Simulation summary

platinum cluster (n = 2) on a bare RuO2(110) substrate (lowest total energy among the structures sampled, no cluster-surface reaction) was studied in PBEsol (remark: the same calculation in r2SCAN+rVV10 missed its lab check; the program warned about an electronic state; the slab's magnetism may be an artefact), where its average binding energy per atom of the supported cluster, free-atom reference (positive = bound) equals 4.51 eV.
Within HSE06+D3(BJ)//r2SCAN+rVV10, a 4-atom Sn cluster on bare wurtzite ZnO(10-10) (lowest form found, unreacted with the surface) (remark: the same calculation in r2SCAN+rVV10 missed its lab check) is found to have an average binding energy per atom of the supported cluster, free-atom reference (positive = bound) of 3.24 eV and a dissociation energy into adsorbed 2-atom and 2-atom clusters of 1.39 eV.
Within PBEsol, Nb 2-mer on Si(111) with a complete CH3 termination of one CH3 on every top Si atom (lowest total energy among the structures sampled, no cluster-surface reaction) (remark: the same calculation in r2SCAN+rVV10 missed its lab check; rests on an intact structure that is metastable against reacting with the surface; the program warned about an electronic state) is found to have an average binding energy per atom of the supported cluster, free-atom reference (positive = bound) of 2.94 eV.
niobium cluster containing 5 atoms on alpha-cristobalite SiO2(101), single silanol density 4.9 per nm² (lowest total energy among the structures sampled, no cluster-surface reaction) was studied in PBEsol (remark: the same calculation in r2SCAN+rVV10 missed its lab check; may include a change of the surface itself; rests on an intact structure that is metastable against reacting with the surface; the program warned about an electronic state), where its average binding energy per atom of the supported cluster, free-atom reference (positive = bound) equals 4.85 eV.
Within HSE06+D3(BJ)//r2SCAN+rVV10, Re_2/1T-SnS2 (monolayer) (putative global minimum, including any reaction with the surface) (remark: the same calculation in r2SCAN+rVV10 missed its lab check; it reacts with the surface, and a lower structure may well be missing) is found to have an average binding energy per atom of the supported cluster, free-atom reference (positive = bound) of 5.36 eV.